We ran r2SCAN+rVV10 on InAs(100) on monoclinic Ga$_2$O$_3$(100) and found that its interfacial work of separation is 0.61 J/m², its shortest interfacial contact distance is 2.28 angstrom and its interface dipole Δ is -0.11 eV.
We ran r2SCAN+rVV10 on TiSi$_2$(010) (Cmcm) on ZnP$_2$(001) (remark: this method failed a lab check: work of separation) and found that its interfacial work of separation is 1.66 J/m².
We ran r2SCAN+rVV10 on Nb(100) on Ti$_5$Si$_3$(10$\bar{1}$0) and found that its interfacial work of separation is 4.10 J/m², its shortest interfacial contact distance is 2.45 angstrom and its ΔΦ (Nb relative to Ti$_5$Si$_3$) is -0.08 eV.
When Pd$_3$Te$_2$(010) on AlP(110) is calculated with r2SCAN+rVV10 (remark: this method failed a lab check: work of separation), the interfacial work of separation is 1.17 J/m².
When YB$_{12}$(110) on cubic GeTe(110) is calculated with r2SCAN+rVV10 (remark: this method failed a lab check: work of separation), the interfacial work of separation is 1.63 J/m².
When the interface between Ca(111) and Y-ended YB$_2$(11$\bar{2}$1) is calculated with r2SCAN+rVV10, the interfacial work of separation is 1.24 J/m², the adhesion work (no more than twice the surface energy of the metal) is 1.12 J/m², the contact angle is 0 deg and the interfacial distance is 2.22 angstrom.
We ran r2SCAN+rVV10 on Be(0001) on Ti$_3$AlC(111) and found that its interfacial work of separation is 4.09 J/m², its shortest interfacial contact distance is 1.75 angstrom and its ΔΦ (Be relative to Ti$_3$AlC) is 0.03 eV.
We ran r2SCAN+rVV10 on LiPb(10$\bar{1}$1) on hexagonal CdS(11$\bar{2}$0) (remark: this method failed a lab check: work of separation) and found that its interfacial work of separation is 0.95 J/m².
We ran r2SCAN+rVV10 on P213 CoSi(100) on Pm-3m CsPbBr3(100) (remark: this method failed a lab check: work of separation) and found that its interfacial work of separation is 0.87 J/m².
When CuNbO$_3$(110) on ErAuSn(100) is calculated with r2SCAN+rVV10, the interfacial work of separation is 1.46 J/m², the shortest interfacial contact distance is 2.11 angstrom and the interface dipole Δ is 1.25 eV.
We ran r2SCAN+rVV10 on the interface between Ir(001) and brookite-structured TiO$_2$(001) (remark: this method failed a lab check: a work of adhesion's change between two substrates) and found that its interfacial work of separation is 1.57 J/m², its adhesion work (no more than twice the surface energy of the metal) is 1.57 J/m² and its contact angle is 124 deg.
We ran r2SCAN+rVV10 on Sr$_4$P$_2$O(001) on ScTaO$_4$(11$\bar{1}$) and found that its interfacial work of separation is 0.88 J/m², its shortest interfacial contact distance is 2.43 angstrom and its interface dipole Δ is -0.88 eV.